Simulation summary

With r2SCAN meta-GGA, we obtain for a Zn atom (bonded to 4 O at 1.87 to 1.97 Å) in amorphous Ga-Zn oxide (Ga:Zn = 1:1) (defect-free, quenched sample 1) (remark: such values missed their lab check; a learned potential made the glass) a quadrupole coupling C_Q of ⁶⁷Zn of -18.8 MHz and a field-gradient asymmetry η of 0.23.
With rev-vdW-DF2, we obtain for the elementary step Pt(CH3C(O)CHC(CH2)O)(ads) → Pt(ads) + CH3C(O)CHC(CH2)O(ads) on the Pt(111) surface (remark: this method puts whole depositions too far uphill) a reaction energy (each species adsorbed separately) of 0.56 eV.